| Compound | Space group | System | Method | Remark | Result |
|---|---|---|---|---|---|
| Si (silicon) | - | Sn–Cu complex (Sn(Si)–Cuᵢ), net spin 0 μB at charge +1 and 1 μB at charge 0 | DFT (r2SCAN) | depends on the cell's size; such values missed their lab check | PL FWHM (0 K, electron capture, initial charge +1) 0.04 eV; emission linewidth at 0 K for hole capture by the 0 charge state 0.04 eV |
| α-aluminum oxide | - | Mo substitutional on Al (Mo(Al)), net spin 1 μB at charge +2 and 2 μB at charge +1 | HISS | such values missed their lab check | PL FWHM (0 K, electron capture, initial charge +2) 0.79 eV; emission linewidth at 0 K for hole capture by the +1 charge state 0.73 eV |
| 4H-SiC | P63mc | B on C's site next to a vacancy of Si, on the hexagonal site of Si and the quasi-cubic site of C, net spin 1 μB at charge +2 and 0 μB at charge +1, in a metastable form at charge +1 | HISS | it has rearranged away from the named sites; a lower state was found; one charge is never the lowest (negative U); the same atoms are lower as another defect; such values missed their lab check | PL FWHM (0 K, electron capture, initial charge +2) 0.43 eV; emission linewidth at 0 K for hole capture by the +1 charge state 0.31 eV |